Simulation summary

According to PBE, BaCO3 (space group R3m, No. 160) has a hole mass (harmonic mean over directions) of 2.507 m_e.
At the PBEsol level, zincblende BP (at a pressure of 3 GPa) shows a hole mass (harmonic mean over directions) of 0.277 m_e.
When SZn (cubic, F-43m) at ambient pressure is measured, the shear modulus is 33 GPa (polycrystal, 293 K). When SZn (zinc blende, F-43m) at ambient pressure is measured, the Young's modulus is 74.5 GPa, the C11 is 98.1 GPa and the C12 is 62.7 GPa. When SZn (zincblende, F-43m) at ambient pressure is measured, the hole mass is 0.59 m_e (300 K). According to PBEsol, zincblende SZn (at a pressure of 10 GPa) has a hole mass (harmonic mean over directions) of 0.363 m_e, a shear modulus (Hill average) of 31.69 GPa, a Young's modulus (Hill average) of 87.51 GPa, an elastic constant C11 of 145.9 GPa and an elastic constant C12 of 110.2 GPa.
At the PBE level, BeS2Zn (space group P-4m2, No. 115) (ε_[100] = +1%, uniaxial) shows a hole mass (harmonic mean over directions) of 0.451 m_e, an energy relative to the unstrained cell of 0.599 meV/atom and a uniaxial stress, positive in tension of 1.176 GPa.
According to PBEsol, rocksalt FRb (at a pressure of 2 GPa) (remark: doubtful) has a hole mass (harmonic mean over directions) of 2.345 m_e.
According to PBEsol, Al2GaInP4 (space group P-42m, No. 111) has a hole mass (harmonic mean over directions) of 0.278 m_e, a shear modulus (Hill average) of 42.84 GPa, a Young's modulus (Hill average) of 109.2 GPa, an elastic constant C11 of 121.0 GPa and an elastic constant C12 of 61.75 GPa.
At the PBEsol+U level, Cu3InO6Y2 (space group C2/m, No. 12) (remark: doubtful) shows a hole mass (harmonic mean over directions) of 1.996 m_e.
At the PBE level, InNaSe2 (space group R-3m, No. 166) shows a hole mass (harmonic mean over directions) of 0.617 m_e.